DFT results

Ba$_2$O$_6$SrTe in R$\bar{3}$, #148 by AFQMC on cohesion (against r²SCAN) => AFQMC correction to the cohesive energy -0.05 eV per atom
Ga$_2$O$_6$Sr$_3$(001) slab in I4/mmm, #139 by r2SCAN => surface energy σ 0.75 J m-2